Calculated properties

With r²SCAN, we obtain for a Zn atom (bonded to 4 O; 2.99 Å from the defect) at interstitial H (charge +1; as a hydroxyl; nearest metals Zn at 2.3 Å, Ga at 2.4 Å, In at 2.5 Å, In at 2.8 Å and Zn at 3.0 Å) in InGaZnO4 (amorphous, quench rate = 3 K/ps) (remark: not checked against measurements; a learned potential made the glass; includes a lasting rearrangement of the glass; without the cell's charged background, about 0.2 eV higher per unit of positive charge; with the core hole its sign may differ) an initial-state Zn 1s core-level binding energy shift relative to the Zn average in the defect-free film of -0.05 eV and an initial-state Zn 1s core-level shift (CLS) from the same atom's binding energy in the pristine structure of 0.09 eV.